DFT results

DFT-PBE predicts that tetragonal TiPtSi₂ (space group P4/mmm, #123) (lattice fixed to that of TiNiSi₂) has an average distance from each atom to its closest neighbor of 2.600 Å and an average nearest-neighbor distance at the 12-coordinate Pt site of 2.632 Å.

PBE+D3(BJ) predicts that trigonal WMoSe₃Te (space group P3m1, #156) (biaxially strained by +2% in the (0001) plane, cell otherwise fixed) has an average distance from each atom to its closest neighbor of 2.578 Å, a shortest Te–neighbor distance in the first coordination shell of 2.705 Å and a maximum first-shell Te–neighbour separation r_max of 2.713 Å.

DFT-r2SCAN predicts that PbGe (space group P63mc) (on the lattice of SnGe) has an average distance from each atom to its closest neighbor of 2.649 Å and an average nearest-neighbor distance at the 4-coordinate Pb site of 2.652 Å.

DFT-PBE predicts that hexagonal ZrCo₆Ge₆ (space group P6/mmm, #191) (biaxially strained by +3% in the (0001) plane, cell otherwise fixed) has an average distance from each atom to its closest neighbor of 2.477 Å, a shortest Co–neighbor distance in the first coordination shell of 2.457 Å and a maximum first-shell Co–neighbour separation r_max of 2.701 Å.

DFT-PBEsol gives cubic AuZn₂ (space group Fm3̄m, #225) (lattice fixed to that of AuAl₂) an average distance from each atom to its closest neighbor of 2.598 Å and an average nearest-neighbor distance at the 4-coordinate Zn site of 2.598 Å.

DFT-PBEsol gives an ultrathin sheet of SnSiS₂Se₂ (biaxial in-plane strain ε = +2.4%) an average distance from each atom to its closest neighbor of 2.450 Å, an out-of-plane distance between the outermost atoms of 2.885 Å, a shortest Sn–neighbor distance in the first coordination shell of 2.590 Å and a maximum first-shell Sn–neighbour separation r_max of 2.684 Å.

DFT-PBEsol gives orthorhombic TiSnO₄ (space group Cmmm, #65) (lattice fixed to that of GeSnO₄) an average distance from each atom to its closest neighbor of 1.944 Å and an average nearest-neighbor distance at the 6-coordinate Ti site of 1.944 Å.

DFT (LDA) predicts that ilmenite-type MgGeO3 (space group R-3) (+1.5% uniaxial strain along [11-20], other dimensions held) has an average distance from each atom to its closest neighbor of 1.894 Å, a shortest Ge–neighbor distance in the first coordination shell of 1.862 Å and a maximum first-shell Ge–neighbour separation r_max of 1.959 Å.

DFT-PBE predicts that hexagonal TaNbCo₃Ga (space group P6̄m2, #187) (-2.4% [0001] uniaxial strain, lateral dimensions fixed) has an average distance from each atom to its closest neighbor of 2.473 Å, a shortest Ga–neighbor distance in the first coordination shell of 2.381 Å and a maximum first-shell Ga–neighbour separation r_max of 2.384 Å.

DFT-PBE gives monoclinic Pd₂Ni₂GeSi₃ (space group Pm, #6) (sheared by +1.5% between the [010] and [100] axes) an average distance from each atom to its closest neighbor of 2.358 Å, a shortest Pd–neighbor distance in the first coordination shell of 2.403 Å and a maximum first-shell Pd–neighbour separation r_max of 2.904 Å.

DFT-PBEsol gives a sheet of W2MoTe6 an average distance from each atom to its closest neighbor of 2.709 Å, an out-of-plane distance between the outermost atoms of 3.624 Å, a lattice constant a of 3.495 Å, a lattice constant b of 18.16 Å and an average nearest-neighbor distance at the 3-coordinate Te site of 2.711 Å.

DFT-PBEsol predicts that tetragonal Si₅C₃Ge₂ (space group I4̄m2, #119) (+3.6% [001] uniaxial strain, lateral dimensions fixed) has an average distance from each atom to its closest neighbor of 2.035 Å, a shortest C–neighbor distance in the first coordination shell of 1.945 Å and a maximum first-shell C–neighbour separation r_max of 1.967 Å.